First-principles data

substitutional La on the Hf site in the TiN(001)/m-HfO2(010)/TiN(001) MIM stack, O-rich by 3.7 per nm², 10.8 Å from the electrode's outer plane at interface 2, in the monoclinic HfO2, at a site bonded to 7 O, 9.4×10¹³ per cm² / HSE (remark: one site in one model; a hybrid's energy for a metal is a doubtful reference; not checked against measurements) / ΔE_form (Fermi level of the electrode, dhcp La and hcp Hf reference phases): 1.48 eV